We ran r²SCAN on Ca2LaPI4 (P3m1) and found that its heat of formation is -1.81 eV per atom.